{"formula": "Pb5SnS2Te4", "sg": "Pm", "xc": "HSE06", "calculated widest gap near the Fermi level [eV]": 0.853, "calculated gap between filled and empty levels [eV]": 0.853}
{"formula": "InAlAsSb", "sg": "R3m", "case": "(11-20) surface plane, 6.5-Å-thick slab", "xc": "LDA", "electron affinity [eV]": 4.79}
{"formula": "BaCuSi", "sg": "P4/nmm", "case": "(100) surface, 6.2 Å film", "xc": "HSE06", "remark": "doubtful", "work function [eV]": 2.20}
{"formula": "Zr5Te4", "sg": "I4/m", "case": "In_Zr (12-fold site), 1 in every 15 substituted", "xc": "r2SCAN", "lattice constant a [Å]": 10.94, "lattice constant c [Å]": 3.801, "mean distance from the doped site to its 12 nearest neighbours [Å]": 3.192, "change in volume per atom [%]": -0.593}
{"formula": "ScInCrF6", "sg": "C2", "case": "(100) surface, 8.7 Å film", "xc": "PBEsol", "surface energy [J/m2]": 0.30}
{"formula": "HfZr2N", "sg": "Immm", "case": "(010) surface, 8.8 Å film", "xc": "HSE06", "calculated band gap [eV]": 0.00}
{"formula": "BaCa2Br6", "sg": "P-31m", "case": "(11-20) surface, 7.4 Å film", "xc": "HSE06", "electron affinity [eV]": 2.10}
{"formula": "FeCoPt3Ni4", "sg": "Cm", "xc": "r²SCAN+rVV10", "remark": "doubtful: it includes the strain energy of another functional's geometry", "formation energy [eV/atom]": -0.16}